At the HSE06 on r2SCAN geometries level, an O atom (bonded to 2 In and 1 Zn; 2.40 Å from the defect) at an O vacancy (charge +2; the missing O was bonded to 2 In and 1 Ga; nearest metals In at 2.1 Å, In at 2.4 Å, Ga at 2.8 Å, Ga at 3.1 Å and Zn at 3.3 Å) in a-In–Ga–Zn–O with cation ratio In:Ga:Zn = 2:3:1 (remark: such values missed their lab check; a learned potential made the glass; includes a lasting rearrangement of the glass) shows a ¹⁷O NMR quadrupolar coupling parameter C_Q of 5.58 MHz.
At the HSE06 on r2SCAN geometries level, an O atom (bonded to 3 Ga; 3.86 Å from the defect) at interstitial H (charge -1; as H on metal; nearest metals Ga at 1.6 Å, Ga at 2.7 Å, Zn at 3.0 Å, Zn at 3.0 Å and Ga at 3.1 Å) in non-crystalline Ga-Zn oxide of metal composition Ga:Zn = 2:1 (remark: such values missed their lab check; a learned potential made the glass; usually not the lowest form at this charge) shows a ¹⁷O NMR quadrupolar coupling parameter C_Q of 4.18 MHz.
According to HSE06-D3(BJ)//r2SCAN+rVV10, the etch step (*O)3Si(OSi(CH3)3) + HF(g) + HF(g) → (*O)2SiF(OSi(CH3)3) + *OH + HF(g) (HF breaking the Si-O back bond, with a second HF as the proton's relay) on noncrystalline SiO2 with a mixed termination of Me3SiO (2.1 per nm²) and OH (2.1 per nm²) (at the Si atom initially coordinated to four O atoms at 1.60, 1.60, 1.66 and 1.66 Å, breaking the 1.66 Å bond, 1.45 nm² supercell) (remark: not checked against measurements; one patch of a glass that a learned potential made; one site of one small amorphous model; the reference surface relaxed to a lower form) has a total adsorption energy of the two co-adsorbed reactants (negative for exothermic adsorption) of -0.91 eV, a reaction energy from separated reactants to separated products of -0.76 eV, an overall reaction energy at the best site identified (reactants and products both separated) of -1.37 eV and a reaction energy from separated reactants to adsorbed products of -1.27 eV.
At the transition-state theory on r2SCAN+rVV10 level, the reaction Al-O + H2 → Al-H + H-O of one molecule with one Al-O bond in amorphous phase of LaAlO3 (at a representative 1.78 Å Al–O bond, with the attacked Al coordinated by 4 O, and the leaving O by 2 Al and 1 La at 114° and 122° to that bond) (remark: not checked against measurements; a learned potential made the glass; other bonds change too; may be several orders of magnitude too high; the search is unsure in glasses with a metal; includes the molecule's move from another atom, where it may react more easily; no tunnelling or back reaction) shows a lg k at 25 °C (rate constant k in s⁻¹, reactant molecule already beside the bond) of -21.8.
According to DFT-r2SCAN, an O atom (bonded to 3 Ga; 3.96 Å from the defect) at interstitial H (charge -1; as a hydroxyl; nearest metals Ga at 2.4 Å, Ga at 2.4 Å, Ga at 2.5 Å, Ga at 2.7 Å and In at 2.9 Å) in amorphous In-Ga oxide (In:Ga = 1:2) (remark: not checked against measurements; a learned potential made the glass; metals trap two of the electrons, and in HSE06 such forms are almost never as stable as charge +1; includes a lasting rearrangement of the glass; without the cell's charged background, about 0.2 eV higher per unit of positive charge; with the core hole its sign may differ) has a ΔEB(O 1s, initial state) with respect to the pristine-film O average of 0.40 eV and a ΔEB(O 1s, initial state) with respect to the same site in the defect-free cell of -0.08 eV.
At the RPBE on rescaled r2SCAN geometries level, phosphorus at an interstitial site in vanadium disilicide (VSi2) [P6_222] (most favorable position, P surrounded by 4 Si and 4 V atoms, supplied by PH3 decomposition with H2 evolution) (remark: not checked against measurements) shows a solution energy E_sol excluding zero-point energy of 4.02 eV and a heat of solution with the ZPE correction calculated in r2SCAN of 3.87 eV.
At the DFT-r2SCAN level, an O atom (bonded to 1 In and 2 Ga; 3.67 Å from the defect) at an O vacancy holding two H (charge +2; as one H on metal and a hydroxyl; the missing O was bonded to 3 Ga; nearest metals Ga at 1.9 Å, Ga at 2.2 Å, Ga at 2.3 Å, In at 3.5 Å and Ga at 3.7 Å) in non-crystalline In-Ga oxide of metal composition In:Ga = 1:5 (remark: such values missed their lab check; a learned potential made the glass) shows a ¹⁷O NMR quadrupolar coupling parameter C_Q of 5.34 MHz and an EFG tensor asymmetry of 0.23.
According to RPBE-D3(0) on r2SCAN+rVV10 geometries, a single carbon atom on a suspended single-layer 1H-MoS2 membrane with one sulfur atom missing from its upper side (remark: r2SCAN+rVV10 missed the one such barrier measured; bonds of the sheet break open; new bonds form within the sheet; a lower site may be missing; only between two bound sites, not for getting free; partly strain, at r2SCAN+rVV10's lattice constant) has a penetration barrier from the upper side, relative to the initially adsorbed state of 4.37 eV and a translocation barrier from the lower-side landing site of 0.99 eV.
According to transition-state theory on r2SCAN+rVV10, the reaction Si-CH3 + HBr → Si-Br + CH4 of one molecule with one Si-CH3 bond in hydrogenated amorphous silicon carbide (SiC:H) with 42% H (modelled as Si40C44H60) (at one 1.89 Å bond picked for a low product, with the attacked Si bonded to 4 C, and the leaving C to 3 H and 1 Si at angles of 104°, 109° and 122° to the bond) (remark: not checked against measurements; the glass is a bond-switching model; may be several orders of magnitude too high; the highest of 2 saddles; a higher saddle may lie on the way; no tunnelling or back reaction) has a lg k at 25 °C (rate constant k in s⁻¹, reactant molecule already beside the bond) of -20.0 and a lg r at 25 °C (reaction frequency r per bond in s⁻¹, gas uptake equilibrated at 1 bar) of -22.9.
At the r2SCAN+rVV10 level, the reaction 1/2 Br2(g) → Br(surface) on initially bare ZrN(100), after adsorbing 4.8 Br per nm² (0.84 nm² cell) (remark: not checked against measurements) shows an average reaction energy from zero to this coverage of -2.96 eV and an average ΔE of reaction over the coverage range from 2.4 per nm² to the present coverage of -2.81 eV.
At the ωB97X-D3(BJ) level, the transition state of the gas-phase silylation TaH3Cp2 + SiH4 → TaH3(SiH3)Cp + CpH (singlet pathway) shows a magnitude of ν_imag of 25 cm^-1, a Ta–H bond length (additional bond between the reactants) of 1.92 Å, a Ta–H Mayer BO (additional inter-reactant bond) of 0.30, a hydrogen–silicon interatomic distance (shorter additional reactant–reactant bond) of 1.65 Å, a H-Si Mayer bond index for the shorter of the additional bonds between the reactant fragments of 0.50 and a H–Si bond length for the longer additional bond between the two reactants of 1.76 Å.
At the r2SCAN+rVV10 level, a surface Ti atom (bonded to 5 N, and to Zn of the adsorbate; 0.1 Å below the adsorbate-free surface's top heavy atom) beside the adsorbed product of the step ZnEt* → Zn* + Et* (earlier: ZnEt2 dissociates at its bond to Et) on clean TiN(100) slab (surface coverage 0.86 nm⁻²) (remark: the product may have lower forms) shows a distance from Ti to its nearest bonded N neighbour of 2.03 Å, a longest Ti–N bond length of 2.13 Å and a length of the Ti-Zn bond to the adsorbed species of 2.83 Å.
At the harmonic transition-state theory on r2SCAN+rVV10//rev-vdW-DF2 level, the reaction Ru(EtCp)(dmpd)* → Ru(CH3C(CH)CHC(CH2)CH3)(EtCp)* + H* on Ru(10-15) precovered with 1.2 (EtCp) per nm² (1.69 nm² cell, dmpd: 2,4-dimethylpentadienyl) (remark: the same calculation in rev-vdW-DF2 missed its lab check on clean surfaces' barriers; may be too fast, as any rise to the separated fragments isn't counted) shows a log10(kf/s⁻¹) at 200 °C of 9.5, a log10(kf/s⁻¹) at 300 °C of 10.1, a log10(kf/s⁻¹) at 400 °C of 10.5 and a log10 γ (reaction probability per gas-phase collision with the surface, no blocking by the layer, 300 °C) of 0.0.
According to rev-vdW-DF2, the reaction Si2H6* → SiH3SiH2* + H* on Si-terminated PtSi(011) (axes b < a < c) precovered with 3.8 CH3 per nm² (cell cross-section 1.58 nm^2) (remark: this method missed its lab check on clean surfaces' barriers) has an activation barrier relative to the adsorbed reactant of 0.29 eV, a reverse activation barrier from the separately adsorbed products of 1.58 eV and a TS energy shift, covered minus clean surface, gas-referenced of -0.04 eV.
At the PBEsol on r2SCAN geometries level, an extra W atom in borosilicate glass with four B to 15 Si (charge +3, Fermi level at mid-gap, mean over cells' lowest sites) (remark: not checked against measurements; the glass is a bond-switching model) shows a solution energy relative to bulk W of 10.60 eV and a solution energy (atomic W reference) of 1.45 eV.
At the ωB97X-D3(BJ) level, the transition state of the gas-phase protolysis SiH(N(CH3)2)3 + HCl → SiHCl(N(CH3)2)2 + HN(CH3)2 (singlet pathway) shows a d(H–N) of the forming bond of 1.02 Å and a H–N Mayer bond order (forming bond) of 0.91.